compound  method  remark  result
reaction MoHCp(CO)3* → MoH(CO)3* + (Cp)* on Mo(110)  harmonic transition-state theory on r²SCAN+rVV10//rev-vdW-DF2  the same calculation in rev-vdW-DF2 missed its lab check on barriers; it probably has a faster way to split; only an estimate, as no saddle converged; further bonds break past the saddle  log10 of the forward rate constant in s⁻¹ at 200 °C -13.9; log10 of the forward rate constant in s⁻¹ at 300 °C -9.3; log10 of the forward rate constant in s⁻¹ at 400 °C -6.0; lg(k_rev/s⁻¹) at 300 °C, site-normalised, unit coverages -14.0; log10 of the probability of reaction per surface impingement from the gas at 300 °C 0.0
surface reaction AlHF2_ads → AlHF_ads + F_ads on single-crystal Ru(0001)  harmonic transition-state theory on RPBE//rev-vdW-DF2  -  log10 of the forward rate constant in s⁻¹ at 200 °C 2.1; log10 of the forward rate constant in s⁻¹ at 300 °C 4.1; log10 of the forward rate constant in s⁻¹ at 400 °C 5.4; lg(k_rev/s⁻¹) at 300 °C, site-normalised, unit coverages 11.4; log10 of the probability of reaction per surface impingement from the gas at 300 °C 0.0
surface reaction CHC(CF3)O_ads → CC(CF3)O_ads + H_ads on single-crystal Rh(211)  harmonic transition-state theory on RPBE//rev-vdW-DF2  -  log10 of the forward rate constant in s⁻¹ at 200 °C 10.3; log10 of the forward rate constant in s⁻¹ at 300 °C 10.8; log10 of the forward rate constant in s⁻¹ at 400 °C 11.1; lg(k_rev/s⁻¹) at 300 °C, site-normalised, unit coverages 6.4